Calculated properties

At the rev-vdW-DF2 level, the elementary step TiBr4* + * → TiBr3* + Br* on Al3Ti(110) with Al termination (remark: this method missed its lab check; the program warned about an electronic state; no saddle was found on the path) shows an activation energy along the proposed path, from the adsorbed reactant of 0.28 eV.